MgO (Fm-3m, No. 225), vanadium at the magnesium position, charge +1, spin 1, about D4h symmetry, nucleus: Mg with 6 O at 2.08 to 2.13 Å, 3.0 Å from the atom with the most spin, mean of 8 alike by HSE → CQ(²⁵Mg) 0.88 MHz, spin density integrated over the atom's Voronoi cell 0.001 electrons